Simulation summary

Sn3GeS8, freestanding sheet, uniaxially strained by +3% along a shortest lattice vector, transverse dimensions unchanged by r2SCAN meta-GGA -> hole effective mass (harmonic mean over directions) 0.628 m_e, E_strain 7.893 meV per atom, uniaxial stress (tension positive) 2.180 N/m